Calculated properties

GaRh3Zn3 (Cmmm, orthorhombic); DFT-r2SCAN; colour CIELAB (L*) 78; colour CIELAB (a*) 1; colour CIELAB (b*) 4; colour CIELAB (C*) 4
Au2Ba2Sn3 (Cmcm, orthorhombic); DFT-r2SCAN; colour CIELAB (L*) 78; colour CIELAB (a*) -4; colour CIELAB (b*) 4; colour CIELAB (C*) 6
HfIn3Mg2 (Cmmm, orthorhombic); DFT-r2SCAN; colour CIELAB (L*) 82; colour CIELAB (a*) 2; colour CIELAB (b*) -1; colour CIELAB (C*) 3
TmZn3 (Pnma); DFT-r2SCAN; colour CIELAB (L*) 79; colour CIELAB (a*) 2; colour CIELAB (b*) 0.00; colour CIELAB (C*) 2